DFT results

| Compound | Symmetry | Method | Atomic volume [Å3/atom] |
|---|---|---|---|
| rhombohedral HgCdS₂ | R3m | Stillinger-Weber (force field) | 25.0 |